First-principles data

The step along [1-210] (that of faces tilted towards (10-10)) on the (10-11) surface of Co in P63/mmc (unreconstructed, terrace ending in a close pair of planes, one layer high, from the vicinal (30-32) surface with terraces 12.5 Å wide, lowest-energy edge termination in PBEsol, whose least coordinated atom is Co with 8 neighbours) was studied in r2SCAN+rVV10 on rescaled PBEsol geometries (remark: such dipoles came out smaller than the few measured ones), where its electric dipole moment of one repeat length of step (positive for work function change ΔΦ < 0) equals -0.005 D.